Calculated properties

Ru2AgCu5 (P3m1) was studied in vdW-DF-cx, where its computed band gap E_g equals 0.0 eV.